[DFT-PBEsol] BaFe₂Si₂ [I4/mmm]: second-order elastic constant C33 = 78.28 GPa, second-order elastic constant C44 = 52.67 GPa, Voigt-Reuss-Hill Poisson ratio ν_VRH = 0.200, longitudinal acoustic velocity (polycrystalline average) = 5.084 km s⁻¹, polycrystalline shear wave velocity = 3.113 km s⁻¹, Debye temperature from elastic wave velocities = 388.4 K
[DFT-PBEsol] BaLaAl₂Ge₂ [P-3m1]: second-order elastic constant C33 = 83.56 GPa, second-order elastic constant C44 = 48.85 GPa, Voigt-Reuss-Hill Poisson ratio ν_VRH = 0.200, longitudinal acoustic velocity (polycrystalline average) = 4.808 km s⁻¹, polycrystalline shear wave velocity = 2.946 km s⁻¹, Debye temperature from elastic wave velocities = 331.1 K